Simulation summary

Calculations on interstitial F at the Σ3 (112)[1-10] symmetric tilt grain boundary in L12 Al3Sc (number of solute atoms per unit GB area = 1.22 nm⁻²) with r2SCAN + Landauer transport (remark: this method missed its lab check on pure metals' clean boundaries; may not be converged) yield a specific resistance added to the clean boundary's of -0.030 fΩ m², a specific resistance of 1.75 fΩ m², a mean electron reflection probability of 49.5 % and a Landauer conductance per area of 0.2833 ×10¹⁵ S/m².

With LAK + Landauer transport, we obtain for a symmetric Σ7 (321)[-111] tilt grain boundary in RuAl (CsCl structure) decorated with Ni on Al sites (number of solute atoms per unit GB area = 3.0 nm⁻²) (remark: the same calculation in r2SCAN missed its lab check on pure metals' clean boundaries; may not be converged) a specific resistance added to the clean boundary's of 0.24 fΩ m², a specific resistance of 1.42 fΩ m², a mean electron reflection probability of 66.0 % and a Landauer conductance per area of 0.4645 ×10¹⁵ S/m².

With LAK + Landauer transport, we obtain for bcc W asymmetric Σ27 35.4° (1 -4 1)/(-11 -4 5) grain boundary with interstitial O (site 63 of 88, sorted from most to least stable with an ML potential, 0.78 solute atoms nm⁻²) (remark: the same calculation in r2SCAN missed its lab check on pure metals' clean boundaries) a specific resistance added to the clean boundary's of 0.255 fΩ m², a specific resistance of 1.91 fΩ m², a mean electron reflection probability (incident from the (1 -4 1) grain) of 59.6 %, a mean electron reflection probability (incident from the (-11 -4 5) grain) of 58.1 % and a Landauer conductance per area of 0.3081 ×10¹⁵ S/m².

With PBEsol + Landauer transport, we obtain for Mn segregated to the (21-31) twin boundary in hexagonal close-packed Ru (replacing Ru, 3.21 solute atoms per nm²) (remark: the same calculation in r2SCAN missed its lab check on pure metals' clean boundaries; the functionals differ widely on the added resistance; what a magnetic solute adds depends strongly on the functional; may not be converged) a specific resistance added to the clean boundary's of 0.049 fΩ m², a specific resistance of 0.816 fΩ m², a mean electron reflection probability of 55.1 % and a Landauer conductance per area of 0.6761 ×10¹⁵ S/m².

Calculations on O at the Σ9 (221)[1-10] symmetric tilt grain boundary in fcc Ir (substituting for Ir, 2.25 solute atoms per nm²) with PBEsol + SOC + Landauer transport (remark: the same calculation in r2SCAN missed its lab check on pure metals' clean boundaries; may not be converged) yield a specific resistance added to the clean boundary's of 0.063 fΩ m², a specific resistance of 0.735 fΩ m², a mean electron reflection probability of 57.9 % and a Landauer conductance per area of 0.7879 ×10¹⁵ S/m².

With r2SCAN + Landauer transport, we obtain for Co at the (114)[1-10] Σ9 STGB of fcc Rh (replacing Rh, 0.82 solute atoms per nm²) (remark: this method missed its lab check on pure metals' clean boundaries; what a magnetic solute adds depends strongly on the functional; may not be converged) a specific resistance added to the clean boundary's of 0.021 fΩ m², a specific resistance of 0.430 fΩ m², a mean electron reflection probability of 50.5 % and a Landauer conductance per area of 1.175 ×10¹⁵ S/m².

With LAK + Landauer transport, we obtain for Mo substituting for Ni at the Σ3 (111)[1-10] symmetric tilt grain boundary in CsCl-type NiAl (3.52 solute atoms per nm²) (remark: the same calculation in r2SCAN missed its lab check on pure metals' clean boundaries; may not be converged) a specific resistance added to the clean boundary's of 0.425 fΩ m², a specific resistance of 1.14 fΩ m², a mean electron reflection probability of 55.2 % and a Landauer conductance per area of 0.4832 ×10¹⁵ S/m².

With LAK + Landauer transport, we obtain for the ruthenium-containing Σ = 7 (321)[-111] symmetrical tilt boundary in body-centred cubic Mo (replacing Mo, 1.08 solute atoms per nm²) (remark: the same calculation in r2SCAN missed its lab check on pure metals' clean boundaries; may not be converged) a specific resistance added to the clean boundary's of 0.014 fΩ m², a specific resistance of 0.816 fΩ m², a mean electron reflection probability of 48.3 % and a Landauer conductance per area of 0.5922 ×10¹⁵ S/m².